{"compound": "gas-phase dissociative ionization e⁻ + Ti(MeCp)H3 → TiH3⁺ (rearranged) + MeCp + 2 e⁻", "method": "B2GP-PLYP-D3(BJ)//ωB97X-D3(BJ)", "remark": "not checked against measurements", "reaction threshold energy from thermochemistry at 0 K [eV]": 11.18}
{"compound": "H/Ge(001)-(2×1)", "system": "reaction BH3(g) + H* → BH2* + H2(g) (exchange with a surface group; the two bonds swap partners) at a surface Sn atom next to Ge, 2.56 nm² surface cell", "method": "rev-vdW-DF2//r2SCAN+rVV10", "remark": "not checked against measurements", "adsorption energy before reaction, E(adsorbed) − E(separated) [eV]": -0.98, "E(separated products) − E(separated reactants) [eV]": -0.07, "reaction energy ΔE, separated reactants → adsorbed products (before desorption) [eV]": -0.08, "energy needed to release the adsorbed product into the gas phase [eV]": 0.01}
{"compound": "amorphous InGaZnO_x (In/Ga/Zn molar ratio 2/3/1)", "system": "In atom (bonded to 6 O; to 5 O without the defect; 3.80 Å from the defect) at an O vacancy (charge +2; the missing O was bonded to 1 In, 1 Ga and 1 Zn; nearest metals Zn at 1.7 Å, Ga at 1.9 Å, In at 2.3 Å, Ga at 3.5 Å and Ga at 3.8 Å)", "method": "r²SCAN", "remark": "not checked against measurements; a learned potential made the glass; without the cell's charged background, about 0.2 eV higher per unit of positive charge; with the core hole its sign may differ", "initial-state indium 1s core-electron binding energy minus its mean value in the film without defects [eV]": -0.24, "initial-state ΔBE(In 1s) vs. the same atom without the defect [eV]": 0.05}
{"compound": "4H-SiC", "space_group": "P63mc", "system": "Ti on Si's site next to interstitial N, 4H polytype, charge +2, spin 1/2, on the quasi-cubic site of Si, about Cs symmetry, nucleus: C with 1 N at 1.26 Å, 2 Si at 1.90 Å and 1 Ti at 2.79 Å, 1.26 Å from the atom with the most spin", "method": "PBEsol on HSE06 geometries", "A_iso(¹³C) [MHz]": -17.8, "axial component b of the carbon-13 hyperfine tensor (A∥ = a + 2b) [MHz]": 13.7, "Voronoi atomic spin population ρ [electrons]": 0.123}
{"compound": "CHOH adsorbate on the Ir(111) slab with a pre-existing adlayer of 1.9 Cp rings/nm²", "system": "surface cell area 1.61 nm²", "method": "rev-vdW-DF2", "remark": "this method missed its lab check on clean surfaces; the layer has a lower arrangement that the search missed", "formation energy w.r.t. CH4(g) + H2O(g) + H2(g) [eV]": 1.09}
{"compound": "reaction CH3* → CH2* + H* on Si-terminated NbSi2(10-12) precovered with 7.8 CH3 per nm²", "system": "surface cell area 1.53 nm²", "method": "optB88-vdW//rev-vdW-DF2", "remark": "the same calculation in rev-vdW-DF2 missed its lab check on clean surfaces' barriers; the surface itself rearranges; the layer rearranges into a higher form than its reference, and a lower one may exist; may include a further rebuilding of the surface", "Ea from the adsorbed reactant [eV]": 0.68, "change in transition-state energy from the clean surface, with both energies relative to the gas [eV]": 0.56}
{"compound": "H in-diffusion at Al-terminated Al3Ta(110)", "system": "hydrogen at 1.4 atoms per nm², moving from its lowest energy minimum at depths up to 2.15 Å to its lowest at depths of 2.15 to 5 Å", "method": "rev-vdW-DF2", "remark": "not checked against measurements; a lower minimum on the outer side makes the barrier from there higher; not the effective barrier, as the route passes a lower minimum that would trap the atom", "energy of the saddle point relative to the starting site, without zero-point energy [eV]": 0.35}
{"compound": "a single Pd adatom on bare NiAl(110)", "system": "unreacted with the surface", "method": "r2SCAN+rVV10", "remark": "this method missed its lab check", "atomic binding energy to the surface, referenced to the atom in vacuum (positive if bound) [eV]": 4.22}